Calculated properties

low-density amorphous InGaZnO₄ (5.24 g/cm³), Ga atom (with a share of the trapped electrons; neighbours O at 1.91, 1.92 and 1.92 Å; nearest metal Zn at 2.51 Å; 1.6 Å from the defect) at an O vacancy (charge 0; the missing O was bonded to 1 Ga and 3 Zn; nearest metals Ga at 1.6 Å, Zn at 1.7 Å, Zn at 2.5 Å, Zn at 2.6 Å and Zn at 3.7 Å)
functional: LAK ΔSCF on r2SCAN geometries
remark: not checked against measurements; a learned potential made the glass
ΔE_B(Ga 2p) with respect to the pristine-film Ga average: -0.46 eV